- half-Heusler HfPtGe: GGA-PBEsol lowest optical phonon at the zone centre (negative if imaginary) 171.9 cm⁻¹, mean electronic relative permittivity 16.95, long-wavelength refractive index (mean over directions) 4.117, birefringence (extraordinary less ordinary index) 0.000